Calculated properties

Calculations on trigonal Cd$_{5}$Se$_{4}$S [P3m1] with AMSET without the carriers' screening of phonons (r²SCAN's bands fitted to HSE06's, with spin-orbit coupling) yield an AMSET-calculated electron mobility μ$_{e}$ at 900 K of 75 cm2/V·s, a (S²σ)_max (n-type, T = 900 K, AMSET) of 3.4 μW/(cm K²), a thermoelectric power from AMSET for 10¹⁹ electrons/cm³ at 900 K of -186 μV K⁻¹, a peak n-type ZT at 900 K with an assumed lattice thermal conductivity of 0.25, a second-best-axis μ$_{n}$ at 900 K computed with AMSET of 79 cm2/V·s and a Fröhlich scattering rate for electrons in the pristine material at 900 K of 133.8 per ps.